When tetragonal Co5Ir4 (space group #139) is calculated with r2SCAN, the incompressibility is 268 GPa. When tetragonal PrPt2Zn4 (space group #136) is calculated with r2SCAN, the incompressibility is 115 GPa. We ran r2SCAN on cubic Bi12GaO20 (space group #197) and found that its incompressibility is 60 GPa. When tetragonal ZrPd7As2 (space group #139) is calculated with r2SCAN, the incompressibility is 160 GPa.